First-principles data

## wurtzite OZn, vacancy-Mg pair (v_Zn–Mg_Zn), q = -1, S = 1/2, approximate Cs symmetry
hybrid DFT (HSE06) results
net spin on all the Mg atoms: 0.00 electrons
net spin on all the O atoms: 0.98 electrons
net spin on all the Zn atoms: 0.02 electrons